Compound	Symmetry	System	Theory	Remark	Result
In2AlGaP3As	Cm	+1% biaxial strain in the (010) plane	GGA-PBEsol	-	V/N 24 Å^3/atom
BaRh3B2	P6/mmm	-	optB88-vdW	-	ΔE_f -0.4 eV per atom
BBaLiO₃	C2/m	-	OFR2	-	hole effective mass m_h* harmonically averaged over directions 2.972 m0
BrF₂Rb	P6₃/mmc	-	GGA-PBEsol	-	V/N 27 Å^3/atom
Cl₂K	I4/mmm	-	r²SCAN	without LO-TO splitting	highest-frequency Γ mode without LO–TO splitting 379 1/cm
CuAu-I ordered As₂GaIn	P4̄m2	uniaxial [001] strain of +2%	GGA-PBEsol	-	ΔE vs. the undeformed cell 1.909 meV atom⁻¹; uniaxial stress (tension positive) 1.266 GPa
La₂MgN₂	I4/mmm	-	HSE06	-	density of states within about 0.2 eV of the Fermi energy 0.277 states/eV per atom
Ac₄AsBr₂H₄P	C2/m	-	LDA	-	ΔE_f -1.4 eV per atom
BiNa₂O₆Ta	R3	+1.6% isotropic strain within the (0001) plane	GGA-PBEsol	-	ΔE vs. the undeformed cell 4.592 meV atom⁻¹; avg. in-plane stress (+ = tension) 3.719 GPa
AuCu₂La	P4/mmm	lattice fixed to that of LaPd₂Au	GGA-PBEsol	-	density of states within about 0.2 eV of the Fermi energy 0.630 states/eV per atom; average electron speed at the Fermi level 4.561 10⁵ m/s
AgGaY₂	Amm2	-	WC	-	density of states within about 0.2 eV of the Fermi energy 0.884 states/eV per atom; average electron speed at the Fermi level 2.798 10⁵ m/s
AgAuSc₂	P4/mmm	-	GGA-PBEsol	-	single-crystal elastic constant C13 88.05 GPa; single-crystal elastic constant C33 127.4 GPa; single-crystal elastic constant C44 53.49 GPa; unscreened plasma energy averaged over polarisation directions 5.124 eV; in-plane Drude plasma frequency 5.189 eV; intraband plasma frequency ω_p (E ∥ c) 4.991 eV